Calculated properties

With r2SCAN, we obtain for TaFe$_2$Rh (No. 99) a density of 11.98 g/cm³, an energy above competing phases of 35 meV/atom, a cohesive energy of 5.92 eV/atom and a states at Fermi level of 0.66 per eV per atom.

Calculations on CaRuSiSe$_5$ (No. 4) with r2SCAN yield an energy of formation of -0.82 eV/atom.